Simulation summary

## Hf₃SnO₈ (space group P4̄3m, cubic), at a pressure of 5 GPa
GGA-PBE results
calculated direct gap E_g,dir: 4.373 eV

## ZnPtF6 (space group R-3)
HSEsol results
calculated direct gap E_g,dir: 4.069 eV